Simulation summary

With LDA, we obtain for trigonal Pt-Ga compound Pt2Ga3 (space group P-3m1) (on the lattice of Pt2Al3) a density of electronic states g(E) within roughly 0.2 eV on either side of the Fermi level of 0.216 states/eV per atom.

With r²SCAN, we obtain for hexagonal titanium selenide TiSe (space group P-6m2) (on the lattice of TiS) a density of electronic states g(E) within roughly 0.2 eV on either side of the Fermi level of 0.159 states/eV per atom and an avg. Fermi velocity vF of 2.803 10⁵ m/s.

Calculations on rock-salt InTe (at 2 GPa) with PBE yield a density of electronic states g(E) within roughly 0.2 eV on either side of the Fermi level of 0.438 states/eV per atom and an avg. Fermi velocity vF of 10.44 10⁵ m/s.

Calculations on tetragonal Ti-Cu-Ag compound Ti2CuAg (space group P4/mmm) with vdW-DF yield a density of electronic states g(E) within roughly 0.2 eV on either side of the Fermi level of 1.404 states/eV per atom.